Calculated properties

Compound, Space group, System, Method, Remark, Result
rhombohedral perovskite AlLaO3, -, complex of a vacant La site and a Mg-for-Al substitution (Va_La–Mg_Al), HSE06 hybrid DFT, the host may rearrange around Mg_Al–v_La(0), binding energy for neutral defects (positive if bound) 1.42 eV
zircon (ZrSiO4), -, complex of an interstitial H atom and a vacant Si site (H_i–Va_Si), HSE06 hybrid DFT, the host may rearrange around v_Si–H_i(+1); v_Si(0) can rearrange into a lower defect; the host may rearrange around v_Si(0); v_Si can rearrange into a lower defect, binding energy for (Va_Si-H_i)[1+] from Va_Si[0] + H_i[1+] (positive if bound) 2.17 eV
α-GaN, -, complex of an interstitial F atom and a Li-for-Ga substitution (F_i–Li_Ga), HSE06 hybrid DFT, Li_Ga–F_i(+1) can rearrange into a lower defect; Li_Ga–F_i can rearrange into a lower defect; F_i can rearrange into a lower defect, binding energy for (Li_Ga-F_i)[1+] from Li_Ga[0] + F_i[1+] (positive if bound) 2.17 eV
wurtzite AlN, P63mc, Y on Al's site next to Zr on Al's site, HSE06 hybrid DFT, -, binding energy for Fermi energy at the valence band edge (positive if bound) -0.12 eV; binding energy for Fermi energy at mid-gap (positive if bound) 0.00 eV; binding energy for Fermi energy at the conduction band edge (positive if bound) 0.54 eV; binding energy for neutral defects (positive if bound) 0.25 eV
c-Si, -, complex of a native Si interstitial and a substitutional Zn dopant (Si_i–Zn_Si), HSE06 hybrid DFT, Zn_Si–Si_i(0) has rearranged away from the named sites, binding energy for Fermi energy at the conduction band edge (positive if bound) 2.51 eV; binding energy for neutral defects (positive if bound) 3.90 eV
c-BN, -, complex of a vacant N site and an O-for-N substitution (Va_N–O_N), PBE0, O_N–v_N can rearrange into a lower defect; v_N can rearrange into a lower defect, binding energy for (O_N-Va_N)[2+] from O_N[1+] + Va_N[1+] (positive if bound) -0.73 eV; binding energy for (O_N-Va_N)[0] from O_N[1+] + Va_N[1-] (positive if bound) 2.56 eV
zinc-blende CdTe, F-43m, As on Te's site next to a vacancy of Cd, HSE06 hybrid DFT, As_Te–v_Cd(+3) can rearrange into a lower defect; As_Te–v_Cd can rearrange into a lower defect; the host may rearrange around As_Te(+1), binding energy for (As_Te-Va_Cd)[3+] from As_Te[1+] + Va_Cd[0] + 2 h⁺ (positive if bound) 2.39 eV
2H-WSe2, -, tungsten–selenium divacancy (Va_W–Va_Se), HSE06 hybrid DFT, v_Se–v_W(-3) may not be converged, binding energy for Fermi energy at the conduction band edge (positive if bound) 1.53 eV